TiSi [#62], single additional Sn atom, having taken the site of one Si, which it pushed off
functional: r2SCAN meta-GGA
Sn Bader charge: -0.90 e
Sn site moment, m(Sn): 0 μ_B
V_rel: 28.3 Å3
d_min(Sn-Si): 2.55 Å
d_min(Sn-Ti): 2.64 Å

Mo3Si [#223], tin diffusion via vacancies, on Mo's site, paired with a vacancy of Mo
functional: r2SCAN meta-GGA
tin Bader net charge in the minimum-energy state: 0.24 e
m_Sn, lowest-energy state: 0 μ_B
relaxation volume in the lowest-energy state: -0.5 Å3
shortest Sn-Si distance in the lowest-energy state: 2.71 Å
shortest Sn-Mo distance in the lowest-energy state: 2.82 Å

Ge(100)-(2×1) slab with one OH at the same end of every dimer in a row and one H at the opposite end, Sn atom (in C6H18N3Sn; bonded to 3 N, and to O of the surface) of the adsorbed product of the step O-H* + Sn(NMe2)4 → O-Sn(NMe2)3* + HNMe2, coverage 0.78 per nm²
functional: r2SCAN on r2SCAN+rVV10 geometries
remark: the product may have lower forms
ground-state QTAIM charge of Sn: 2.17 e

one Sn interstitial in organosilicate glass (SiCOH) with one CH3 per Si, charge +2, mean over cells' lowest sites
functional: r2SCAN meta-GGA
remark: the glass is a bond-switching model
q_Bader(Sn): 1.52 e
M_tot: 0.0 μ_B

zincblende GaAs [#216], defect pair of substitutional magnesium on the gallium site and substitutional tin on the gallium site, charge 0, atom: Sn with 4 As at 2.57 to 2.61 Å, part of the defect
functional: r2SCAN meta-GGA
Sn Bader charge q (ground state): 0.81 e

romarchite (SnO), defect pair of substitutional fluorine on the oxygen site and substitutional nitrogen on the oxygen site, charge 0, atom: Sn with 1 N at 2.16 Å, 2 O at 2.17 to 2.29 Å and 1 F at 2.44 Å, 2.2 Å from the defect
functional: r2SCAN meta-GGA
Sn Bader charge q (ground state): 1.25 e
Bader charge difference Δq of Sn (defective minus pristine crystal): -0.07 e

NbC [#225], single additional Sn atom, having taken the site of one C, which it pushed off
functional: r2SCAN meta-GGA
Sn Bader charge: -0.16 e
Sn site moment, m(Sn): 0 μ_B
V_rel: 28.9 Å3
d_min(Sn-C): 2.10 Å
d_min(Sn-Nb): 2.56 Å

alpha-GaN, defect pair of substitutional tin on the gallium site and substitutional zinc on the gallium site, charge 0, atom: Sn with 4 N at 2.02 to 2.05 Å, part of the defect
functional: r2SCAN meta-GGA
Sn Bader charge q (ground state): 2.00 e

β-Ga2O3 [#12], defect pair of substitutional carbon on the oxygen site and substitutional tin on the gallium site, charge -1, on the O site with 4 Ga at 1.87 to 2.07 Å and the Ga site with 6 O at 1.94 to 2.07 Å, atom: Sn with 1 C at 2.06 Å and 5 O at 2.06 to 2.21 Å, part of the defect
functional: r2SCAN meta-GGA
Sn Bader charge q (ground state): 2.30 e